First-principles data

La2Cu2Au3 intermetallic [C2/m] by r2SCAN meta-GGA -> min. Cu–1NN distance 2.720 angstrom, longest Cu–neighbour distance in the first coordination sphere 3.484 angstrom